Computed values

SiN* → N* + Si* on Ir(211) by harmonic transition-state theory on optB88-vdW//rev-vdW-DF2 (remark: the same calculation in rev-vdW-DF2 missed its lab check on barriers) -> lg(k_fwd/s⁻¹) at 200 °C 5.3, lg(k_fwd/s⁻¹) at 300 °C 6.7, lg(k_fwd/s⁻¹) at 400 °C 7.7, common logarithm of the rate constant of the back reaction in s⁻¹ per site, at 300 °C and unit coverages 1.5
the reaction CH3CH(CH3)CH2C(CH3)CH3* → CH3CH(CH3)CHC(CH3)CH3* + H* on Ru(10-11) by harmonic transition-state theory on rev-vdW-DF2 (remark: this method missed its lab check on barriers) -> lg(k_fwd/s⁻¹) at 200 °C 13.0, lg(k_fwd/s⁻¹) at 300 °C 13.1, lg(k_fwd/s⁻¹) at 400 °C 13.1, common logarithm of the rate constant of the back reaction in s⁻¹ per site, at 300 °C and unit coverages 6.5
CHCHC(C)O* + O* → CCHC(C)O* + OH* step on the (321) surface of Mo by harmonic transition-state theory on RPBE//rev-vdW-DF2 -> common logarithm of the rate constant of the forward reaction in s⁻¹ per site, at 200 °C and unit coverages 0.5, common logarithm of the rate constant of the forward reaction in s⁻¹ per site, at 300 °C and unit coverages 2.7, common logarithm of the rate constant of the forward reaction in s⁻¹ per site, at 400 °C and unit coverages 4.3, common logarithm of the rate constant of the back reaction in s⁻¹ per site, at 300 °C and unit coverages 5.0
Ru(C2H5)F4_ads → Ru(C2H4)F4_ads + H_ads on aluminum-terminated RuAl(100) by harmonic transition-state theory on rev-vdW-DF2 (remark: this method missed its lab check on barriers) -> lg(k_fwd/s⁻¹) at 200 °C -9.2, lg(k_fwd/s⁻¹) at 300 °C -5.5, lg(k_fwd/s⁻¹) at 400 °C -2.9, common logarithm of the rate constant of the back reaction in s⁻¹ per site, at 300 °C and unit coverages -6.1
reaction CpH* → (Cp)* + H* on Al-terminated θ-CuAl2(001) by harmonic transition-state theory on r²SCAN+rVV10//rev-vdW-DF2 (remark: the same calculation in rev-vdW-DF2 missed its lab check on barriers) -> lg(k_fwd/s⁻¹) at 200 °C 1.1, lg(k_fwd/s⁻¹) at 300 °C 3.3, lg(k_fwd/s⁻¹) at 400 °C 4.8, common logarithm of the rate constant of the back reaction in s⁻¹ per site, at 300 °C and unit coverages 6.2, log10 of the fraction of gas-phase collisions with the surface that lead to reaction at 300 °C -0.3
elementary step Mo(OH)Cl4(ads) + H(ads) → MoCl4(ads) + H2O(ads) on tetragonal MoSi2(112) with Si termination by harmonic transition-state theory on optB88-vdW//rev-vdW-DF2 (remark: the same calculation in rev-vdW-DF2 missed its lab check on barriers; the surface itself rearranges; the saddle is only one stage's, and another may be higher; DFT didn't follow the whole path) -> common logarithm of the rate constant of the forward reaction in s⁻¹ per site, at 200 °C and unit coverages -3.7, common logarithm of the rate constant of the forward reaction in s⁻¹ per site, at 300 °C and unit coverages -0.8, common logarithm of the rate constant of the forward reaction in s⁻¹ per site, at 400 °C and unit coverages 1.3, common logarithm of the rate constant of the back reaction in s⁻¹ per site, at 300 °C and unit coverages 8.6
the reaction SiH2Br* → SiHBr* + H* on Si/Ti-terminated C54-TiSi2(131) (axes a < b < c) by harmonic transition-state theory on rev-vdW-DF2 (remark: this method missed its lab check on barriers; the barrier may be too low, as DFT didn't follow the whole path) -> lg(k_fwd/s⁻¹) at 200 °C 9.1, lg(k_fwd/s⁻¹) at 300 °C 9.8, lg(k_fwd/s⁻¹) at 400 °C 10.3, common logarithm of the rate constant of the back reaction in s⁻¹ per site, at 300 °C and unit coverages 7.8
decomposition of surface-bound NH2NH to surface-bound NH2N and hydrogen adatom on Ni(111) by harmonic transition-state theory on optB88-vdW//rev-vdW-DF2 (remark: the same calculation in rev-vdW-DF2 missed its lab check on barriers) -> lg(k_fwd/s⁻¹) at 200 °C 3.3, lg(k_fwd/s⁻¹) at 300 °C 5.3, lg(k_fwd/s⁻¹) at 400 °C 6.7, common logarithm of the rate constant of the back reaction in s⁻¹ per site, at 300 °C and unit coverages 1.6
Rh(211): N2* → 2 N* by harmonic transition-state theory on rev-vdW-DF2 (remark: this method missed its lab check on barriers) -> lg(k_fwd/s⁻¹) at 200 °C -0.6, lg(k_fwd/s⁻¹) at 300 °C 1.4, lg(k_fwd/s⁻¹) at 400 °C 2.9, common logarithm of the rate constant of the back reaction in s⁻¹ per site, at 300 °C and unit coverages -1.1, log10 of the fraction of gas-phase collisions with the surface that lead to reaction at 300 °C -6.7
conversion of the SiH2OC(CH3)(CHC(CH3)(O)) adsorbate to acetylacetonate and SiH2 adspecies at the Ru/Si-terminated (110) surface of the CsCl-type phase of RuSi, acac: acetylacetonate by harmonic transition-state theory on RPBE//rev-vdW-DF2 -> lg(k_fwd/s⁻¹) at 200 °C 3.2, lg(k_fwd/s⁻¹) at 300 °C 5.1, lg(k_fwd/s⁻¹) at 400 °C 6.4, common logarithm of the rate constant of the back reaction in s⁻¹ per site, at 300 °C and unit coverages 7.2
the reaction Ti(N(CH3)2)3(Cp)* → Ti(N(CH3)2)3* + (Cp)* on Al-terminated γ-TiAl(110) by harmonic transition-state theory on r²SCAN+rVV10//rev-vdW-DF2 (remark: the same calculation in rev-vdW-DF2 missed its lab check on barriers; no saddle, and the path may rise further; the slab's lower magnetic state isn't used) -> lg(k_fwd/s⁻¹) at 200 °C 5.4, lg(k_fwd/s⁻¹) at 300 °C 6.7, lg(k_fwd/s⁻¹) at 400 °C 7.5, common logarithm of the rate constant of the back reaction in s⁻¹ per site, at 300 °C and unit coverages -3.1, log10 of the fraction of gas-phase collisions with the surface that lead to reaction at 300 °C -4.3
elementary step CH3NH* → CH2NH* + H* at the Al/Ni-terminated (110) surface of NiAl by harmonic transition-state theory on r²SCAN+rVV10//rev-vdW-DF2 (remark: the same calculation in rev-vdW-DF2 missed its lab check on barriers) -> lg(k_fwd/s⁻¹) at 200 °C 3.1, lg(k_fwd/s⁻¹) at 300 °C 4.7, lg(k_fwd/s⁻¹) at 400 °C 5.9, common logarithm of the rate constant of the back reaction in s⁻¹ per site, at 300 °C and unit coverages 7.0
the reaction AlF* → Al* + F* on Al-terminated Al3Ta(110) by harmonic transition-state theory on RPBE//rev-vdW-DF2 -> lg(k_fwd/s⁻¹) at 200 °C 10.0, lg(k_fwd/s⁻¹) at 300 °C 10.4, lg(k_fwd/s⁻¹) at 400 °C 10.6, common logarithm of the rate constant of the back reaction in s⁻¹ per site, at 300 °C and unit coverages 10.4, log10 of the fraction of gas-phase collisions with the surface that lead to reaction at 300 °C 0.0